First-principles data

AgCu7(201) surface in Cmmm, AgCu7-terminated, with AgCu7 beneath | DFT (r2SCAN) | mean in-plane tensile surface stress 1.7 N/m
defect chalcopyrite Ga2Se4Zn in I-4, Se-on-Zn antisite defect (Se_{Zn}), under the most favorable growth conditions for the defect | r2SCAN with HSE06 band edges | formation energy E_f of the defect with charge +2 for a Fermi level at the top of the valence band 0.52 eV | formation energy E_f of the defect with charge +1 for a Fermi level at the top of the valence band 0.70 eV | formation energy E_f of the defect with charge 0 for a Fermi level at the top of the valence band 1.37 eV | formation energy E_f of the defect with charge -1 for a Fermi level at the top of the valence band 3.17 eV | formation energy E_f of the defect with charge -2 for a Fermi level at the top of the valence band 5.04 eV